YAuSi (yttrium gold silicide) (space group P-6m2, #187); DFT (r2SCAN); total magnetic moment per atom: 0.00 μB/atom